| compound | symmetry | system | method | remark | result |
|---|---|---|---|---|---|
| reaction Rh(C2H4)2(Cp)* → Rh(C2H4)(Cp)* + C2H4* on Rh(111) precovered with 5.1 O per nm² | - | slab cell with a surface area of 1.57 nm² | optB88-vdW//rev-vdW-DF2 | the same calculation in rev-vdW-DF2 missed its lab check on clean surfaces' barriers; any barrier to entering the layer is left out; only an estimate, as no saddle converged | apparent activation energy relative to the gas-phase reactant -0.02 eV |
| SiF4 adsorption complex on clean Ta(110) | - | coverage 0.81 × 10¹⁴ cm⁻², molecular state | rev-vdW-DF2 | at best metastable, as a reacted form is lower in r2SCAN+rVV10 | shortest bond length between an F atom of the adsorbate and an Ta atom of the surface 2.18 Å |
| clean m-WO3(001) surface with an adsorbed Mo_6 cluster | - | non-reacted adsorption configuration | PBEsol | the same calculation in r2SCAN+rVV10 missed its lab check; may include a change of the surface itself; an atom lies within the surface; the flat form isn't level | total energy difference, heaped or upright configuration minus flat-lying configuration -1.64 eV |
| free-standing GaSe monolayer with Si at the Se site | - | - | HSE06 | the defect holds the carrier little better than the perfect sheet does; a charge is only barely stable; such values missed their lab check | (2+/+) CTL above the VBM -0.62 eV; (2+/+) CTL below the CBM 3.47 eV; (+2/+1) charge transition level relative to the vacuum level -6.93 eV |
| the reaction N2O* → N2* + O* on Ir(111) precovered with 2.9 PF3 per nm² | - | 1.03 nm² cell | RPBE//rev-vdW-DF2 | not checked against measurements | reaction energy at infinite separation of the adsorbed species -2.19 eV |
| 2H-moly disulfide | P63/mmc | hydrogen in an interstitial position neighboring a selenium-on-sulfur substitution (H_i–Se_S), 2H polytype, at the measured lattice, charge +1, atom: S with 1 H at 1.37 Å and 3 Mo at 2.37 Å, 1.4 Å from the defect | HSE06 ΔSCF on r2SCAN geometries | such values missed their lab check, which had only other elements | S 2p core-level shift relative to the perfect crystal 2.19 eV |
| amorphous In-Ga-Zn-O (In:Ga:Zn = 3:1:1) | - | In atom (bonded to 5 O and 1 H; to 5 O without the defect; 1.87 Å from the defect) at interstitial H (charge -1; as H on metal; nearest metals Zn at 1.6 Å, In at 1.9 Å, In at 2.3 Å, Zn at 3.0 Å and Zn at 3.5 Å) | r2SCAN | not checked against measurements; a learned potential made the glass; usually not the lowest form at this charge; without the cell's charged background, about 0.2 eV higher per unit of positive charge; with the core hole its sign may differ | initial-state In 1s core-level binding energy shift relative to the In average in the defect-free film -0.18 eV; initial-state In 1s core-level shift (CLS) from the same atom's binding energy in the pristine structure -0.08 eV |
| C on Si's site near the interface of SiO2 on the polar faces of 4H-SiC | - | 1.3 Å into the amorphous SiO2 from interface 2, the C face, (000-1), of 4H-SiC against SiO2, at a site bonded to 4 O | HISS | one site in one model; a metastable level in HSE06; the same calculation in HSE06 missed its lab check | E(+2/+1) − EV in terms of the 4H-SiC valence band edge 0.36 eV; E(+1/0) − EV in terms of the 4H-SiC valence band edge 0.11 eV |
| amorphous InGaZnO4 quenched at 3 K/ps | - | metal atom (of those within 4 Å) whose 1s level changes most at an O vacancy (charge +2) | r2SCAN | such values missed their lab check; a learned potential made the glass; some sites aren't minima in HSE06; most sites include a lasting rearrangement of the glass | average magnitude of C_Q(⁷¹Ga) over 11 such Ga sites 39.1 MHz; lowest absolute value of e²qQ/h (C_Q) for ⁷¹Ga among 11 such sites occupied by gallium 10.5 MHz; ⁷¹Ga QCC magnitude (C_Q), max. of 11 sites where the metal is Ga 65.8 MHz; site-to-site variation (1σ) in the magnitude of the ⁷¹Ga nuclear quadrupole coupling constant C_Q among 11 gallium sites 20.1 MHz; mean absolute value of the quadrupole coupling C_Q of ⁷¹Ga at the 4 sites bonded to 3 O atoms 62.8 MHz; mean absolute value of the quadrupole coupling C_Q of ⁷¹Ga at the 5 sites bonded to 4 O atoms 24.7 MHz |
| AlH(CH3)2(ads) → AlH(CH3)(ads) + CH3(ads) on Al3Ta(110) (Al termination, I precoverage 5.7 nm⁻²) | - | slab cell with a surface area of 1.4 nm² | optB88-vdW//rev-vdW-DF2 | the same calculation in rev-vdW-DF2 missed its lab check on clean surfaces' barriers; the layer rearranges into a higher form than its reference, and a lower one may exist; only an estimate, as no saddle converged; it binds differently on the clean surface; further bonds break past the saddle | transition-state energy relative to that on the clean surface, both referenced to the gas phase 0.05 eV |
| amorphous In-Ga oxide (In:Ga = 2:1) | - | Ga atom (neighbours O at 1.85, 1.86 and 1.88 Å; H at 1.59 Å; nearest metal Ga at 3.04 Å; 1.59 Å from the defect) at an O vacancy with one H 2.7 Å away (charge 0; as H on metal; the missing O was bonded to 2 In and 2 Ga; the metals nearest to the vacant site are In at 1.9 Å, Ga at 2.1 Å, In at 2.2 Å, Ga at 2.5 Å and Ga at 3.6 Å) | HSE06 on r2SCAN geometries | a learned potential made the glass; this form is never the stable one in HSE06 | l = 0 component of the spin population in the atom's PAW augmentation sphere 0.004 electrons; p-electron spin moment of the atom within its PAW sphere 0.013 electrons; on-site d spin population (PAW sphere) 0.003 electrons |
| hexagonal zirconium | P63/mmc | (0001)[1-100] shear loading, all other σij = 0 | r2SCAN | - | shear stress based on instantaneous area at a shear strain γ of 1.4% 0.47 GPa; shear stress based on instantaneous area at a shear strain γ of 3.5% 1.15 GPa; shear stress based on instantaneous area at a shear strain γ of 7% 2.17 GPa; shear stress based on instantaneous area at a shear strain γ of 10.5% 2.96 GPa; shear stress based on instantaneous area at a shear strain γ of 14% 3.58 GPa; shear stress based on instantaneous area at a shear strain γ of 15.8% 3.77 GPa |
| initially bare hexagonal La2O3(0001) after adsorption of 7.5 HBr per nm² | - | 1.20 nm² slab cell | r2SCAN+rVV10 | a rebuilt layer, which a real surface needn't reach | mean net Bader charge before modification, lifted surface O atoms bonded to 1 added H atoms -1.38 e; mean q_Bader(O) after modification, lifted surface O bonded to 1 added H atoms -1.33 e; mean bond length before surface treatment for the retained back bonds to lanthanum of a lifted surface oxygen atom binding 1 added H 2.347 Å; d_avg of uncleaved oxygen–lanthanum back bonds once the surface is modified (lifted surface O carrying 1 added H) 2.511 Å |
| cleavage by H3PO4 in water of the Si–N bond of a corner Si(OH)-NH unit in the silicon nitride cage cluster Si4(NH)6 with its remaining corners capped by H | - | microsolvated by 3 extra waters, 1 mol/L etchant, associative route | ωB97M-V/SMD//B3LYP-D4 | this method missed its lab check | electronic energy of the fourth intermediate (an adduct) with respect to the isolated reactants -104.3 kJ/mol; electronic energy of the third transition state (Si–N bond breaking) with respect to the separated reactants -101.2 kJ/mol |
| the gas-phase protolysis SiHCl2NH2 + NH3 → SiHCl(NH2)2 + HCl | - | - | PW6B95-D3(BJ)//ωB97X-D3(BJ) | the same calculation in ωB97M-V missed its lab check on activation energies; the saddle lies below the separated products | 298 K activation enthalpy for the singlet channel measured from the separated-reactant asymptote 20.1 kJ/mol |
| clean Si(111)-2×2 with adatoms | - | band of the Si-Si stretch of SiH2 bonded to two Si (mixed with the Si-Si stretch of SiH3 bonded to Si; one mode per cell) at the reacting site after the step Si2H6(g) → Si2H5* + H* (at an adatom and the nearest rest atom (bare Si and bare Si)), 1.5 nm² cell | rev-vdW-DF2 | the product may have lower forms | harmonic normal-mode frequency 453 cm^-1 |
| bare, unpassivated (101) surface of the anatase polymorph of TiO2 | - | Si atom (bonded to 3 C and Cl) of intact adsorbed SiMe3Cl, adsorption density 0.86 nm⁻² | r2SCAN on r2SCAN+rVV10 geometries | at best metastable, as a reacted form is lower | ground-state q_Bader(Si) 2.79 e; QTAIM charge of Si in the presence of the core hole, including the hole's charge 1.87 e; adsorbate Bader electron gain in the core-hole state (overstates charge transfer) 0.08 |
| Σ9 (221) symmetric tilt grain boundary about the [1-10] axis in fcc Al | - | loaded normal to the GB at 0 K, lateral dimensions fixed, 80-site bicrystal, minimum width 5.6 Å, GB spacing 14 Å, 450 eV cutoff, strain relative to the clean bicrystal length, tension positive | r2SCAN | - | normal stress at 0% strain 0.1 GPa; normal stress at 3% strain 3.4 GPa; normal stress at 6% strain 5.8 GPa; normal stress at 9% strain 7.7 GPa; normal stress at 12% strain 8.3 GPa; normal stress at 15% strain 8.5 GPa |
| ZnS(110) (B3 structure) with a partially dissociated H2S layer (1:1 with surface Zn, one-third present as SH + H) | - | band of the less bonded S-H stretch of hydrogen-bonded SH2 bonded to Zn (the lower in wavenumber of 2 such; one mode per cell) at the reacting site after the step S-H* + SiMe3(NMe2) → S-SiMe3* + HNMe2, 1.2 nm² per periodic cell | rev-vdW-DF2 | the product may have lower forms | harmonic normal-mode frequency 2263 cm^-1 |
| TiCl4/Al3Ti(110) (Al-terminated, Al precoverage 17.1 nm⁻²) | - | slab cell with a surface area of 1.4 nm² | r2SCAN+rVV10//rev-vdW-DF2 | the same calculation in rev-vdW-DF2 missed its lab check on clean surfaces; includes a transfer of charge that depends on the cell, and is probably overstated; it binds differently on the clean surface | adsorption energy relative to that on the clean surface (positive = destabilized) 1.97 eV |
| a single Bi adatom at an A step (with a square microfacet) of Hf(0001) | - | - | transition-state theory on RPBE with PBEsol's prefactor | the same calculation in r2SCAN+rVV10 missed its lab check on barriers; the slab's magnetism may be an artefact | rate constant k(25 °C) per path for hops along the step's lower edge 7.7e+07 s⁻¹; rate constant k(100 °C) per path for hops along the step's lower edge 5.2e+08 s⁻¹; rate constant k(250 °C) per path for hops along the step's lower edge 4.7e+09 s⁻¹; rate constant k(400 °C) per path for hops along the step's lower edge 1.6e+10 s⁻¹ |
| 4H-carborundum | - | phosphorus-on-silicon substitution neighboring a chlorine-on-carbon substitution (P_Si–Cl_C), 4H polytype, charge +2, Cs symmetry, local vibrational mode: the 3rd highest of 3, mostly of atoms other than the defect's P, in a phonon gap | r2SCAN | its lab check passed, but had no case like this | mode frequency (harmonic) 667 cm^-1 |
| hydroxylated wurtzite ZnO(10-10) with 3.0 terminal OH, 3.0 bridging OH and 3.0 H2O per nm² | - | O atom (in CHO2; bonded to C; accepting 2 H bonds from O) of reacted HCOOH (split into CHO2 (on Zn) and H (on O)), adsorption density 0.75 nm⁻² | HSE06 ΔSCF on r2SCAN+rVV10 geometries | other products may be lower | O 1s BE (vs. E_vac of the adsorbate-free surface, one-point calibration to experiment) 536.64 eV; O 1s binding energy shift relative to the substrate peak 1.68 eV |
| the aqueous oxidation of the Si-Si bond of SiHF2-SiH3 (a cluster model of silicon) by ClO⁻ | - | 3 further explicit waters, etchant at 1 mol/L, multistep oxidation | DLPNO-CCSD(T)/CBS//B3LYP-D4 plus ωB97M-V/SMD solvation | this method missed its lab check; another path, with a much lower barrier, may be taken instead; a deeper minimum may come first, from which it would be higher; rough, as its top isn't a saddle; only the oxidant's O transfer was searched, and its Cl transfer may be much faster | ΔG‡(25 °C, largest rise from reactants or any earlier minimum) 41.2 kJ/mol; per-bond log10 TST rate (rate in s⁻¹) for 1 M etchant at T = 25 °C 5.6 |
| amorphous ZnSnO3 | - | reaction Zn-O + NH3 → Zn-NH2 + H-O of one molecule with one Zn-O bond, at one 2.1 Å bond picked as typical, with the attacked Zn bonded to 6 O, and the leaving O to 3 Zn and 1 Sn at angles of 89°, 107° and 148° to the bond | PBE0-D3(BJ) on r2SCAN+rVV10 geometries | a learned potential made the glass | calculated Γ-point band gap of the cell before the molecule is introduced 3.13 eV; calculated Eg(Γ) of the cell in the reactant complex 2.80 eV; calculated Γ-point band gap of the cell at the transition state 2.57 eV; calculated Eg (supercell, Γ, product state) 2.41 eV |
| H2O adsorbed on Ru(0001) precovered with 5.9 Cl per nm² | - | 1.02 nm² cell | RPBE//rev-vdW-DF2 | the same calculation in rev-vdW-DF2 missed its lab check on clean surfaces | chemisorption or physisorption energy (negative if bound) -0.33 eV; adsorption energy relative to that on the clean surface (positive = destabilized) -0.15 eV |
| magnesium monoxide | - | sodium-on-magnesium substitution neighboring a fluorine-on-oxygen substitution (Na_Mg–F_O), charge 0, atom: O with 5 Mg at 2.00 to 2.09 Å and 1 Na at 2.19 Å, 2.2 Å from the defect | r2SCAN ΔSCF | such values missed their lab check | O 1s core-level shift relative to the perfect crystal -0.47 eV; O 1s initial-state CLS vs. defect-free bulk -0.52 eV; final-state term of the O 1s CLS (referenced to the defect-free bulk) 0.05 eV |
| ferroelectric lithium metatantalate | - | gold in an interstitial position (Au_i), each chemical potential set to the energy per atom of the pure element | r2SCAN with HSE06 band edges | a lower state may be missing; the guest may have taken a host atom's site; not checked against measurements | energy of defect formation with the Fermi level at the gap centre 3.73 eV; defect charge state q (EF at midgap) 1 e |
| hydroxylated β-Ga2O3(010), with 5.8 terminal OH and 5.8 bridging OH per nm² | - | reaction O-H* + ZrCl4 → O-ZrCl3* + HCl (first ligand exchange), 1.37 nm² cell | RPBE//r2SCAN+rVV10 | not checked against measurements | reaction energy ΔE, separated reactants → separated products, at the most favorable site found -0.54 eV |
| single Fe adatom on a WS2 monolayer | - | - | r2SCAN+rVV10 | - | dTS(ad–S), shortest, lowest-barrier hop 2.09 Å; height above the topmost atom of the clean surface at the saddle point of the lowest-barrier hop 1.21 Å; Bader charge at the saddle point for the most favorable hop 0.67 e; abs(ms) of the adatom from Hirshfeld partitioning, saddle point of the lowest-barrier hop 2.37 μ_B |
| α-cristobalite SiO2(101) with a surface NH2 density of 4.9 nm⁻² | - | etch step (*O)SiF3 + HF(g) → *OH + SiF4(g) (HF breaking the last Si-O back bond; once the site has reacted with 2 HF), A_cell = 1.63 nm² | rev-vdW-DF2//r2SCAN+rVV10 | not checked against measurements; a better way to the gas may need less; the surface is metastable, as it has a lower form | energy required to desorb the volatile reaction product 0.40 eV |
| surface reaction Ni(CO)2_ads → Ni(CO)_ads + CO_ads on NiAl(100), Al termination | - | - | r2SCAN+rVV10//rev-vdW-DF2 | this method puts whole depositions too far uphill | reaction energy at infinite separation of the adsorbed species -0.20 eV |